Computed values

cubic spinel Zn2GeO4 by r2SCAN => density 6.148 g/cc, ⟨d_NN⟩ 1.872 Å, lattice parameter along the a axis 8.329 Å, mean interatomic distance between zinc and its 6 nearest neighbouring atoms 2.094 Å; vs measured: Zn2GeO4 (hexagonal, R-3): density = 4.82 g/cm³
In4NSb2As in Pmm2 by r2SCAN => density 5.942 g/cc, ⟨d_NN⟩ 2.470 Å, lattice parameter along the a axis 4.265 Å, b-axis lattice constant 8.669 Å, c-axis length 5.983 Å, mean interatomic distance between arsenic and its 4 nearest neighbouring atoms 2.701 Å
Al3As2P in Imm2 by PBEsol => density 3.293 g/cc, ⟨d_NN⟩ 2.400 Å, lattice parameter along the a axis 3.966 Å, b-axis lattice constant 11.89 Å, c-axis length 5.600 Å, average P-site bond length (4 nearest neighbors) 2.380 Å
Hf2SrKO6 in P4/mmm by PBEsol => density 6.870 g/cc, ⟨d_NN⟩ 2.226 Å, lattice parameter along the a axis 5.833 Å, c-axis length 4.118 Å, average Hf-site bond length (6 nearest neighbors) 2.062 Å
TiZr4TaN6 in P4mm by r2SCAN => density 8.201 g/cc, ⟨d_NN⟩ 2.191 Å, lattice parameter along the a axis 3.187 Å, c-axis length 13.51 Å, average Ta-site bond length (6 nearest neighbors) 2.230 Å
MgBa2B2O6 in C2/m by PBEsol => density 5.148 g/cc, ⟨d_NN⟩ 1.696 Å, lattice parameter along the a axis 9.248 Å, b-axis lattice constant 5.320 Å, c-axis length 6.250 Å, conventional-cell β 119.1 deg
CoRhSrP2 in I-4m2 by r2SCAN => density 5.934 g/cc, ⟨d_NN⟩ 2.467 Å, lattice parameter along the a axis 3.815 Å, c-axis length 11.97 Å, average Sr-site bond length (16 nearest neighbors) 3.381 Å
Nb2HfSe5Te in Cm by r2SCAN+rVV10 => density 6.852 g/cc, ⟨d_NN⟩ 2.629 Å, lattice parameter along the a axis 14.23 Å, b-axis lattice constant 3.598 Å, c-axis length 8.868 Å, conventional-cell β 108.7 deg
InH3 in Immm by r2SCAN+D3(BJ) => density 4.205 g/cc, ⟨d_NN⟩ 1.932 Å, lattice parameter along the a axis 2.989 Å, b-axis lattice constant 3.774 Å, average In-site bond length (6 nearest neighbors) 1.947 Å
VAlGe in P4/nmm by r2SCAN => density 5.427 g/cc, ⟨d_NN⟩ 2.551 Å, lattice parameter along the a axis 3.854 Å, c-axis length 6.202 Å, average Al-site bond length (9 nearest neighbors) 2.701 Å
CuAl5 in Pmmm by r2SCAN => density 3.647 g/cc, ⟨d_NN⟩ 2.709 Å, lattice parameter along the a axis 2.771 Å, b-axis lattice constant 3.878 Å, c-axis length 8.409 Å, average Cu-site bond length (12 nearest neighbors) 2.734 Å
Zr3LaN4 in Pm-3m by r2SCAN => density 7.143 g/cc, ⟨d_NN⟩ 2.388 Å, lattice parameter along the a axis 4.776 Å, average La-site bond length (6 nearest neighbors) 2.388 Å